Computed values

formula & space group & system & theory & atomic volume [Å^3/atom] \\
\hline
ZrSiC2 & P3m1, no. 156 & at a pressure of 5 GPa & SOGGA11 & 12.9 \\
Hf2CrN3 & Immm, no. 71 & - & MACE-MPA-0 (machine-learned potential) & 10.8 \\
WV3C4 & Pmm2, no. 25 & - & AM05 & 9.4 \\
CsAuZnTe2 & Cmme & - & PET-OMAD-S (machine-learned potential) & 33.4 \\
GdIr2Ga2 & I4/mmm, no. 139 & ε_[001] = +1%, uniaxial & PET-OMat-S (machine-learned potential) & 18.4 \\
ordered Sn0.5Ge0.5 & F-43m, no. 216 & - & HSE & 28.8 \\
Ag2ZnSiS2TeSe & Cm, no. 8 & - & GGA-PBEsol & 23.0 \\
Ca3La3Rh3PdPt2 & C2, no. 5 & - & PET-OMat-S (machine-learned potential) & 23.8 \\
ordered Sc3Ta0.5Nb0.5O & Fm-3m, no. 225 & - & r²SCAN & 17.3 \\
CoCu2Sn2 & P-6m2, no. 187 & - & PET-OMat-S (machine-learned potential) & 16.5 \\
KRbNaInF6 & F-43m, no. 216 & - & GGA-PBEsol & 16.1 \\
ordered In0.5Al0.5Sb & Cmmm, no. 65 & - & GGA-PBEsol & 25.8 \\